First-principles data

According to HISS, the (111) surface of Cs2CeCl6 (Fm-3m) (12.2 Å film) has a CBM depth below vacuum of 4.5 eV.
At the hybrid DFT (HSE06) level, an atomically thin sheet of Ga₆Se₅S (remark: doubtful) shows a CBM depth below vacuum of 3.4 eV.
According to rev-vdW-DF2, an atomically thin sheet of BiSc₂SbTe₆ (Cm, #8) (1L) (remark: doubtful) has a CBM depth below vacuum of 4.5 eV.
According to HSEsol, an atomically thin sheet of boron monoselenide (P3̄m1, #164) (3L) has a CBM depth below vacuum of 2.6 eV.
According to HISS, HgCd₂SSe₂(112̄0) (P3m1, #156) (6.4 Å thick) has a CBM depth below vacuum of 4.0 eV.
At the mTASK level, ordered AlP₀.₅As₀.₅(100) (Pca2₁, #29) (6.8 Å thick) shows a CBM depth below vacuum of 3.0 eV.
At the SG4 level, the (010) surface of CdSnO3 (P21/m) (8.1 Å film) shows a CBM depth below vacuum of 4.8 eV.
At the TASK level, the (001) surface of ScAsSe (Pnma) (9.0 Å film) shows a CBM depth below vacuum of 4.0 eV.
According to HSE12s, a sheet of TlCdF2Br (P4mm) (1 layer) (remark: doubtful) has a CBM depth below vacuum of 1.7 eV.
At the DFT (r2SCAN) level, Nb₂Mg₂O₇(110) (C2/m, #12) (5.2 Å thick) shows a CBM depth below vacuum of 3.4 eV.
At the MS2 level, BeRbCl₃(010) (Cmc2₁, #36) (6.9 Å thick) shows a CBM depth below vacuum of 1.0 eV.
At the HISS+SOC level, ordered Cd₀.₂Zn₀.₈S₀.₆Te₀.₄(010) (Imm2, #44) (8.1 Å thick) shows a CBM depth below vacuum of 3.4 eV.
According to DFT (LDA), tetragonal AgCsCl₂(100) (5.0 Å thick) has a CBM depth below vacuum of 2.8 eV.
At the hybrid DFT (HSE06) level, the (100) surface of CdZnSSe (Pmn21) (4.0 Å film) shows a CBM depth below vacuum of 3.2 eV.
According to TASK, Li₄SeO₅(001) (C2/c, #15) (15.5 Å thick) has a CBM depth below vacuum of 1.1 eV.
According to DFT-PBEsol, a (11-20) film of MgTi3O6 (about 8 Å thick (on the ordered crystal's own axes), with N for the outermost O) has a CBM depth below vacuum of 5.0 eV.
According to SOGGA, NiBa₂F₆(0001) (P3̄m1, #164) (9.0 Å thick) has a CBM depth below vacuum of 2.2 eV.
According to DFT (r2SCAN), IrScO₄(001) (P2₁/c, #14) (3.5 Å thick) has a CBM depth below vacuum of 5.6 eV.
According to hybrid DFT (HSE06), NaClF₂(101̄0) (R3̄m, #166) (5.4 Å thick) has a CBM depth below vacuum of 3.7 eV.
At the hybrid DFT (HSE06) level, LaKSSe(112̄0) (R3m, #160) (8.6 Å thick) shows a CBM depth below vacuum of 1.8 eV.
At the hybrid DFT (HSE06) level, Ga₂GeSe(110) (I4̄2d, #122) (10.1 Å thick) shows a CBM depth below vacuum of 3.9 eV.
At the DFT (r2SCAN) level, lanthanum yttrium sulfide(100) (P2₁/m, #11) (15.6 Å thick) shows a CBM depth below vacuum of 4.3 eV.
At the DFT (r2SCAN) level, AlCuSSe(010) (Cc, #9) (7.6 Å thick) shows a CBM depth below vacuum of 3.6 eV.
At the hybrid DFT (HSE06) level, ordered InP₀.₆Sb₀.₄(100) (C2, #5) (14.5 Å thick) shows a CBM depth below vacuum of 3.2 eV.